Simulation summary

Q: What does HSE06 give for a phosphorus atom occupying a tellurium lattice site (3-fold site) in triclinic silver indium zirconium telluride (AgInZrTe₃) (P1̄) (sublattice concentration 1/18)?
A: The theoretical gap between filled and empty levels is 0.000 eV.

Task: estimate the LDA result for a sheet of BiSb3S3Te3.
Answer: electron affinity 4.9 eV